* Sn_W at the (114)[1-10] symmetric tilt grain boundary in C11b WSi2, solute concentration at the boundary of 1 atom/0.82 nm²: r²SCAN (remark: not checked against measurements) segregation energy from a substitutional site in bulk WSi2 (negative if bound) (most stable site) -2.55 eV